According to SCAN, a sheet of hexagonal SbSeCl (P63mc) (2 monolayers) has a computed minimum direct energy gap of 1.073 eV.
At the HSE06 hybrid DFT level, the K2NiF4-type barium orthostannate(100) surface (thickness t = 8.3 Å) shows a computed minimum direct energy gap of 3.668 eV.
According to HSE06 hybrid DFT, a sheet of monoclinic Sn3Se3S (P21/m) (1-layer) has a computed minimum direct energy gap of 1.217 eV.
According to HSE06 hybrid DFT, the orthorhombic Ag2S3(100) surface (Fdd2) (thickness t = 9.0 Å) has a computed minimum direct energy gap of 1.648 eV.